Fe3CoPt2 in P3m1
functional: MS2
electronic density of states near the Fermi level (within about 0.2 eV): 0.869 states/eV per atom
spin polarisation near the Fermi level: -59.10 %
highest spin moment of any atom: 2.914 μB